| Crystal | Symmetry | Method | Remark | Energy relative to the composition-weighted average of AlInO3 and GaInO3 in their R3c forms [meV atom⁻¹] |
|---|---|---|---|---|
| ordered Al0.5Ga0.5InO3 | R3, rhombohedral | PBE+D3(BJ) | doubtful: it includes the strain energy of another functional's geometry | 4.120 |